* TaKS3 (Cmc21, no. 36): HSE06 net spin moment 0.00 μB per atom